{"compound": "VOBr", "system": "sheet, +4% uniaxial strain along a shortest lattice vector", "method": "PBE", "calculated band gap [eV]": 0.0}
{"compound": "HgCo5O8", "space_group": "F-43m, no. 216", "method": "PBE+U", "calculated gap between filled and empty bands at the mesh's k-points, which can be wider than the band gap (0 if under 0.1 eV) [eV]": 1.65}